| compound | case | functional | remark | result |
|---|---|---|---|---|
| Si(100)-(2×1), with one H on each dimer atom | etch step (*O)2(*SiH)SiH + HCl(g) → (*O)(*SiH)SiHCl + *OH (HCl breaking the Si-O back bond; O inserted in two of its back bonds), 1.18 nm² cell | transition-state theory on RPBE//r²SCAN+rVV10 | r2SCAN+rVV10 missed its lab check on barriers | log base 10 of the number of barrier crossings per second per open site from the gas at 25 °C and 1 Torr -12.1; log base 10 of the number of barrier crossings per second per open site from the gas at 250 °C and 1 Torr -5.9; log base 10 of the number of barrier crossings per second per open site from the gas at 600 °C and 1 Torr -2.6 |
| gaseous SiCl3(NH3) | name: amminetrichlorosilicon | ωB97M-V//ωB97X-D3(BJ) | - | E(cation//cation) − E(cation//neutral) -2.65 eV; energy change of the anion on relaxation from the neutral geometry (anion consists of weakly bound fragments) -1.59 eV |
| clean ruthenium (0001) surface | reaction HfCl4 → HfCl3* + Cl* at a full inhibitor layer of thiophene (bound by thiophene → C4H4S*; 2.5 per nm²), lateral cell area: 1.57 nm² | r²SCAN+rVV10 | not checked against measurements | reaction energy from the separated reactants to the adsorbed products -1.19 eV |
| Ta on Cu's site in amorphous Cu50Ta50 | mean over sites | RPBE on r²SCAN geometries | not checked against measurements; a learned potential made the glass; some hops differ from the host atom's; only 2 sites gave a value; sites were chosen for an easy hop of the host's atom | energy gained on bringing a Cu vacancy from far away to a neighbouring site 0.57 eV |